Computed values

| Compound | Space group | Case | Method | Result |
|---|---|---|---|---|
| Nb4Mo8IrRh3 | Cm | -3% biaxial strain in the (001) plane | r2SCAN meta-GGA | density of states within about 0.4 eV of the Fermi level 0.982 states/eV per atom; energy relative to the unstrained cell 50.01 meV/atom; mean in-plane stress, positive in tension -17.62 GPa |
| Ta2WSi2C5 | #156 | - | SCAN+rVV10 | density of states within about 0.4 eV of the Fermi level 0.355 states/eV per atom |
| WV3S2Se6 | #156 | using the WMo3S2Se6 cell parameters | DFT-LDA | density of states within about 0.4 eV of the Fermi level 0.582 states/eV per atom; spin polarisation near the Fermi level -3.75 %; largest spin moment on one atom 0.438 μB |
| CoPt4Ni3Si4 | #6 | biaxial ε∥ = +3%, (001) plane | DFT (PBEsol) | density of states within about 0.4 eV of the Fermi level 0.344 states/eV per atom; energy relative to the unstrained cell 19.14 meV/atom; mean in-plane stress, positive in tension 7.899 GPa |
| hexagonal URe2 | - | under uniaxial strain of +3% in the [0001] direction | HSE06 hybrid DFT | density of states within about 0.4 eV of the Fermi level 1.149 states/eV per atom |
| MnFe2Sn | #123 | - | AM05+SOC | density of states within about 0.4 eV of the Fermi level 1.080 states/eV per atom; largest spin moment on one atom 2.865 μB; largest orbital moment on one atom, in size 0.023 μB |
| Zr2Ni12Si7 | #147 | -3.6% biaxial (11-20) strain at constant perpendicular cell length | HSEsol | density of states within about 0.4 eV of the Fermi level 0.332 states/eV per atom |
| Ta6Al7 | #166 | under uniaxial strain of -1% in the [11-20] direction | optPBE-vdW | density of states within about 0.4 eV of the Fermi level 0.605 states/eV per atom; energy relative to the unstrained cell 1.245 meV/atom; uniaxial stress, positive in tension -2.466 GPa |